Calculated properties

RPBE//rev-vdW-DF2 predicts that SiF4 adsorbed on Co/Si-terminated CoSi2(110) (remark: the same calculation in rev-vdW-DF2 missed its lab check) has an adsorption energy (negative if bound) of 0.07 eV and a formation energy (against HF(g), SiH4(g) and H2(g)) of -4.56 eV.

HSE06 on r²SCAN geometries predicts that a Zn atom (bonded to 4 O at 1.88 to 2.07 Å) in amorphous InGaZnO_x (In/Ga/Zn molar ratio 2/1/3) (no defects, quench #1) (remark: such values missed their lab check; a learned potential made the glass) has a quadrupole coupling C_Q of ⁶⁷Zn of -24.9 MHz.

ωB97M-V//ωB97X-D3(BJ) predicts that the gas-phase dipolar dissociation e⁻ + V(OH) → V⁺ + OH⁻ + e⁻ (remark: not checked against measurements) has a thermochemical threshold energy at 0 K of 9.22 eV.

ωB97M-V//ωB97X-D3(BJ) predicts that the gas-phase dissociative electron attachment e⁻ + GeH2Me → GeH2⁻ + CH3 (remark: not checked against measurements) has a thermochemical threshold energy at 0 K of 1.08 eV.

PBEsol + Landauer transport gives the (3 $\bar{1}$ $\bar{4}$)/($\bar{1}$ $\bar{5}$ 4) asymmetric boundary (θ = 105°) in the C54 phase of TiSi$_{2}$ (in the a<b<c setting) (remark: the same calculation in r2SCAN missed its lab check on pure metals' clean boundaries) a specific resistance of 2.43 fΩ m², a mean electron reflection probability (incident from the (3 -1 -4) grain) of 60.6 %, a mean electron reflection probability (incident from the (-1 -5 4) grain) of 60.0 % and a Landauer conductance per area of 0.2483 ×10¹⁵ S/m².

HSE06-D3(BJ)//r²SCAN+rVV10 predicts that the reaction O-H* + (O)2Si(SiCl3)Cl* → (O)3Si(SiCl3)* + HCl (later ligand exchange; following O-H* + Si2Cl6 → O-Si(SiCl3)Cl2* + HCl and then O-H* + O-Si(SiCl3)Cl2* → (O)2Si(SiCl3)Cl* + HCl; the grafted Si is bonded to two O of the surface; SiCl3 = trichlorosilyl) on amorphous SiO2 with 4.1 OH per nm² (1.45 nm² cell) (remark: not checked against measurements; may be largely strain; one patch of a glass that a learned potential made) has a reaction energy (to the separated products) of 2.24 eV, a reaction energy (to the adsorbed products, before desorption) of 2.00 eV and a desorption energy of the gaseous product of 0.24 eV.

r²SCAN+rVV10 predicts that a lone Cu adatom on the Au-alloyed Ta(110) surface, with Au in 25% of top-layer sites (remark: not checked against measurements; the added element's arrangement is assumed) has a hopping diffusion barrier in the easiest direction of 0.514 eV and a barrier for exchange with a surface atom of 0.946 eV.

r²SCAN+rVV10 gives the band of the N-H stretch of NH bonded to two Si (one mode per cell) at the reacting site after the step N-HfCl3* + NH3 → N-HfCl2(NH2)* + HCl (earlier: HfCl4 binds at N-H and loses Cl as HCl) on (0001)-oriented β-Si$_{3}$N$_{4}$ with 6.0 NH$_{2}$ and 6.0 NH surface species per nm² (simulation cell of 1.5 nm²) (remark: such values missed their lab check in r2SCAN+rVV10; the product may have lower forms) a harmonic wavenumber of 3461 cm-1, an anharmonic wavenumber (Morse estimate) of 3295 cm-1 and a harmonic wavenumber with D in place of H of 2529 cm-1.

CCSD(T)//ωB97X-D3(BJ) gives the EI fragmentation Bi(SiH$_{3}$)$_{2}$ + e⁻ → [SiH$_{3}$]⁺ + Bi(SiH$_{3}$) + 2e⁻ (gas phase) (remark: not checked against measurements) a thermochemical threshold energy at 0 K of 9.97 eV.

rev-vdW-DF2 predicts that one gallium atom incorporated on the rhodium sublattice of RhAl at 2.3 Å below the Al/Rh-terminated (110) face (remark: this method missed its lab check on pure metals) has a substitution energy (Ga taken from gaseous GaH3 minus 3/2 H2, Rh returned to solid Rh) of 0.71 eV and a segregation energy (from the like site 4.3 Å deep, negative if this site is favored) of -0.81 eV.

transition-state theory on r²SCAN+rVV10 gives an isolated Ru adatom on a pseudomorphic Co monolayer on Rh(111) (remark: not checked against measurements; it's partly embedded in the top layer; functionals disagree on its spin; the added element's arrangement is assumed; the prefactor is assumed, and may be tenfold off) a rate per path of hopping in the easiest direction (25 °C) of 1.4e+10 s⁻¹, a rate per path of hopping in the easiest direction (100 °C) of 6.1e+10 s⁻¹ and a rate per path of hopping in the easiest direction (250 °C) of 3.4e+11 s⁻¹.

PBEsol (partly with r²SCAN force constants) + T-matrix gives As on Si's site in 3C-SiC (space group F-43m) (charge +1) (remark: not checked against measurements; the defect's scattering is probably a little low; a weak resonance can come from the cell's size) a resonant phonon-scattering frequency of 6.2 THz.